Calculated properties

crystal; symmetry; case; functional; remark; result
NaZr₂TaC₂O₂; R3̄m; -; r²SCAN; -; calculated band gap 0.0 eV
Cs2Rb2BaSrTh2O8; P2; (001) surface; r²SCAN; about 1.5 eV more on a face of like energy; "semilocal electron affinity -1.80 eV; semilocal ionisation energy 1.74 eV"
CdGaSbTe; R3m; -; r2SCAN+rVV10; -; "density 5.72 g/cm³; energy above competing phases 42 meV/atom; cohesive energy 2.73 eV/atom"
NiCu12Ga3; P4/mmm; -; r²SCAN; -; "density 9.02 g/cm³; energy above competing phases 20 meV/atom; cohesive energy 3.83 eV/atom; states at Fermi level 0.29 per eV per atom"
rubidium rhodium iridium iodide (Rb₃RhIrI₉); P6̄m2; (101̄0) face, against: TiO2; HSE06, as a correction to r2SCAN+rVV10; about 0.5 eV more on a face of like energy; "ionisation energy by HSE06 5.73 eV; electron affinity by HSE06 3.92 eV"
sodium zinc nickel oxide (Na₂ZnNiO₄); P2/c; -; r²SCAN; -; "shear modulus 73 GPa; Young's modulus 185 GPa"
Mg6Zn5In2Sb2O18F2; I-4; -; r2SCAN+U, scaled to measurement; -; energy of Mn²⁺'s emission from r2SCAN+U 2.38 eV
Ni₃Rh₃Ge₂As₂; Amm2; -; r²SCAN; -; magnetic moment 0.0 μB per atom
Sr₂Al₉ intermetallic; R3̄c; -; r²SCAN; -; formation energy -0.2 eV per atom
lutetium scandium antimonide (LuScSb₂); P4/mmm; -; r2SCAN+rVV10; -; formation energy -1.2 eV per atom
GdAg14Cd6InSn6Te14Se14; P1; -; r2SCAN+rVV10; the magnetic order is undecided; "largest atomic moment 6.97 μB; magnetisation 0.05 T; lead of parallel spins over the best other order 0.0 meV per magnetic atom"
NbRuBe intermetallic; Pmma; -; r²SCAN; -; formation energy -0.5 eV per atom